Simulation summary

free-standing Hf0.5Zr0.5O2 slab (parent phase: antipolar orthorhombic Pbca, orientation: (211), cation layers: 3), indexed on a 10.0 × 5.2 × 5.1 Å cell, Hf and Zr in alternate planes, bare by r2SCAN+rVV10 (remark: not checked against measurements) => separation of cation layers 1 and 2 (layer 1 outermost, mean of the two faces) 2.958 Å